r²SCAN predicts that Au₂CuInSn₄ in P2/m has a D(E) averaged from about 0.2 eV below to about 0.2 eV above E_F of 0.401 states/eV per atom.
GGA-PBE gives BaCa2PbSe in P4/mmm a D(E) averaged from about 0.2 eV below to about 0.2 eV above E_F of 0.226 states/eV per atom.
GGA-PBE gives CSi2 in P-3m1 a D(E) averaged from about 0.2 eV below to about 0.2 eV above E_F of 0.215 states/eV per atom.
r²SCAN predicts that C15 LaNi₂ in Fd-3m ((111) in-plane biaxial strain of +1.5%) has a D(E) averaged from about 0.2 eV below to about 0.2 eV above E_F of 0.557 states/eV per atom, a strain energy per atom of 3.223 meV per atom and a mean in-plane normal stress in the tension-positive convention of 2.047 GPa.
LAK gives WHfO4 in Cmmm a D(E) averaged from about 0.2 eV below to about 0.2 eV above E_F of 0.732 states/eV per atom.
GGA-PBEsol gives InAl3 in P-6m2 (on the lattice of CdAl3) (remark: doubtful) a D(E) averaged from about 0.2 eV below to about 0.2 eV above E_F of 0.415 states/eV per atom and an average Fermi velocity of 12.00 10⁵ m/s.
optB88-vdW predicts that TaWCrC in P-3m1 (under uniaxial strain of -2.4% in the [0001] direction) has a D(E) averaged from about 0.2 eV below to about 0.2 eV above E_F of 0.802 states/eV per atom, a strain energy per atom of 8.302 meV per atom and an axial stress under uniaxial loading (tensile positive) of -8.019 GPa.
GGA-PBEsol predicts that SnCdSe₂ in P4/mmm (under uniaxial strain of +2.4% in the [001] direction, other dimensions fixed) (remark: doubtful: the differences between the cells may be largely numerical noise or rounding) has a D(E) averaged from about 0.2 eV below to about 0.2 eV above E_F of 0.212 states/eV per atom.
PBE+D3(BJ) gives WPtS₄ in P2/m a D(E) averaged from about 0.2 eV below to about 0.2 eV above E_F of 0.466 states/eV per atom.
GGA-PBE predicts that MnCoPt₃Ni₃ in P-4m2 has a D(E) averaged from about 0.2 eV below to about 0.2 eV above E_F of 1.032 states/eV per atom, a spin polarisation of the electronic states near the Fermi level of -56.97 % and a largest on-site spin moment of 3.624 μ_B.
optB88-vdW predicts that LaGa₂ in Imma has a D(E) averaged from about 0.2 eV below to about 0.2 eV above E_F of 0.658 states/eV per atom.
WC predicts that NbN in Fm-3m has a D(E) averaged from about 0.2 eV below to about 0.2 eV above E_F of 0.491 states/eV per atom and an average Fermi velocity of 8.400 10⁵ m/s.
optB88-vdW predicts that ZrTaSiGe in Pmmm has a D(E) averaged from about 0.2 eV below to about 0.2 eV above E_F of 0.469 states/eV per atom.
GGA-PBEsol gives Fe₃In₂ in R-3m ((0001) in-plane biaxial strain of +0.5%) a D(E) averaged from about 0.2 eV below to about 0.2 eV above E_F of 0.861 states/eV per atom, a spin polarisation of the electronic states near the Fermi level of -48.77 %, a largest on-site spin moment of 2.044 μ_B, a strain energy per atom of 0.579 meV per atom and a mean in-plane normal stress in the tension-positive convention of 1.296 GPa.
GGA-PBEsol gives CrMoN₂ in P-3m1 (remark: doubtful) a D(E) averaged from about 0.2 eV below to about 0.2 eV above E_F of 0.679 states/eV per atom and an average Fermi velocity of 4.368 10⁵ m/s.
revTPSS gives PbWS₂Te₂ in P3m1 a D(E) averaged from about 0.2 eV below to about 0.2 eV above E_F of 0.564 states/eV per atom.
PBE+U predicts that TiNbO4 in I-4m2 has a D(E) averaged from about 0.2 eV below to about 0.2 eV above E_F of 0.573 states/eV per atom, a spin polarisation of the electronic states near the Fermi level of 56.37 % and a largest on-site spin moment of 0.337 μ_B.
LAK gives ordered InP₀.₅Sb₀.₅ in R-3m (under biaxial strain of +3% in the (0001) plane, other dimensions fixed) a D(E) averaged from about 0.2 eV below to about 0.2 eV above E_F of 0.457 states/eV per atom and an average Fermi velocity of 7.525 10⁵ m/s.
DFT-LDA gives HfSTe in P3m1 a D(E) averaged from about 0.2 eV below to about 0.2 eV above E_F of 0.266 states/eV per atom.
PBE+D3(BJ) predicts that WZrS4 in P-6m2 (+3% biaxial strain in the (0001) plane, other dimensions held) (remark: doubtful: the k-mesh, or the interpolation on it, may be too coarse) has a D(E) averaged from about 0.2 eV below to about 0.2 eV above E_F of 0.197 states/eV per atom.
GGA-PBE predicts that ordered PtGe₀.₂₅Si₀.₇₅ in Pm has a D(E) averaged from about 0.2 eV below to about 0.2 eV above E_F of 0.233 states/eV per atom.
GGA-PBEsol predicts that Ru₂FeNi in C2/m ((001) in-plane biaxial strain of -2.4%) has a D(E) averaged from about 0.2 eV below to about 0.2 eV above E_F of 1.131 states/eV per atom, an average Fermi velocity of 3.533 10⁵ m/s, a spin polarisation of the electronic states near the Fermi level of 1.46 %, a largest on-site spin moment of 1.915 μ_B and a mean in-plane normal stress in the tension-positive convention of -12.07 GPa.
GGA-PBEsol predicts that InAl₂As₂Bi in P3m1 has a D(E) averaged from about 0.2 eV below to about 0.2 eV above E_F of 0.200 states/eV per atom, a G_Hill of 18.64 GPa, a modulus of elasticity (Hill average) of 49.78 GPa, an elastic stiffness coefficient c11 of 76.88 GPa, an elastic stiffness coefficient c12 of 33.47 GPa and an elastic stiffness coefficient c13 of 35.13 GPa.
DFT-LDA gives AlVC₂ in P3m1 ((0001) in-plane biaxial strain of +1%) a D(E) averaged from about 0.2 eV below to about 0.2 eV above E_F of 0.281 states/eV per atom.
GGA-PBEsol gives AgZr2 in I4/mmm a D(E) averaged from about 0.2 eV below to about 0.2 eV above E_F of 0.643 states/eV per atom and an average Fermi velocity of 4.179 10⁵ m/s.
GGA-PBEsol predicts that a two-dimensional structure of SnTiSe₃Te has a D(E) averaged from about 0.2 eV below to about 0.2 eV above E_F of 0.290 states/eV per atom.
AM05 predicts that rock-salt ZrO in Fm-3m has a D(E) averaged from about 0.2 eV below to about 0.2 eV above E_F of 0.485 states/eV per atom.
GGA-PBEsol gives NbCrN₂ in P4/mmm (under uniaxial strain of +3% in the [100] direction, other dimensions fixed) a D(E) averaged from about 0.2 eV below to about 0.2 eV above E_F of 0.488 states/eV per atom, an average Fermi velocity of 5.580 10⁵ m/s, a spin polarisation of the electronic states near the Fermi level of 9.30 %, a largest on-site spin moment of 2.484 μ_B and an axial stress under uniaxial loading (tensile positive) of 13.71 GPa.
rev-vdW-DF2 predicts that PbSiCSn in P3m1 (at p = 2 GPa) (remark: doubtful) has a D(E) averaged from about 0.2 eV below to about 0.2 eV above E_F of 0.313 states/eV per atom.
r2SCAN+rVV10 predicts that In₃BAs₄ in R3m has a D(E) averaged from about 0.2 eV below to about 0.2 eV above E_F of 0.046 states/eV per atom.
GGA-PBEsol gives IrCu2 in P-3m1 a D(E) averaged from about 0.2 eV below to about 0.2 eV above E_F of 0.664 states/eV per atom and an average Fermi velocity of 4.475 10⁵ m/s.
r²SCAN gives Mn₃Al in I4/mmm (using the Mn₃Ga cell parameters) a D(E) averaged from about 0.2 eV below to about 0.2 eV above E_F of 0.616 states/eV per atom, an average Fermi velocity of 3.203 10⁵ m/s, a spin polarisation of the electronic states near the Fermi level of -60.16 % and a largest on-site spin moment of 3.302 μ_B.